First-principles data

Within DFT-PBEsol, RbNa₂AgSO in Pmn2₁ is found to have a ΔH_f of -0.90 eV atom⁻¹.
Within DFT (LDA), AgScSe₂ in I4̄2d (remark: doubtful: it includes the strain energy of another functional's geometry) is found to have a ΔH_f of -0.89 eV atom⁻¹.
Within hybrid DFT (HSE06), La₂AgPt₅Al₄ in Cmmm is found to have a ΔH_f of -1.10 eV atom⁻¹.
NaZnAs in P6̄m2 was studied in PET-MAD-S 1.6 (machine-learned potential), where its ΔH_f equals -0.52 eV atom⁻¹.
NbMoAl₁₀ in P312 was studied in PET-OMat-S (machine-learned potential), where its ΔH_f equals -0.23 eV atom⁻¹.
HfZrVN₃ in P6̄m2 was studied in r2SCAN+SOC, where its ΔH_f equals -1.50 eV atom⁻¹.
Within DFT-PBEsol, MgHgS₂ in P3m1 is found to have a ΔH_f of -0.79 eV atom⁻¹.
Within r2SCAN+SOC, BaPb₂SnTe₄ in P2/m (remark: doubtful: it includes the strain energy of another functional's geometry) is found to have a ΔH_f of -0.76 eV atom⁻¹.
HgCd₄S₂Se₃ in R3m was studied in DFT (r2SCAN), where its ΔH_f equals -0.67 eV atom⁻¹.
Within DFT-PBEsol, Zr₂TaSn in Cmcm is found to have a ΔH_f of -0.30 eV atom⁻¹.
Ga₃PSb₂ in Imm2 was studied in DFT-PBEsol, where its ΔH_f equals -0.18 eV atom⁻¹.
Within OFR2, HgZn₃STe₃ in R3m is found to have a ΔH_f of -0.43 eV atom⁻¹.